Computed values

| compound | space group | system | method | remark | result |
|---|---|---|---|---|---|
| monoclinic CaFeOTe | P2$_1$/m | +2% biaxial strain in the (001) plane | PET-OMat-S (machine-learned potential) | - | atomic volume 22 Å^3/atom |
| hexagonal Mn$_3$GeSn$_2$ | P6/mmm | spins ferromagnetic | optB88-vdW | doubtful: it includes the strain energy of another functional's geometry | formation energy per atom 0.0 eV atom⁻¹ |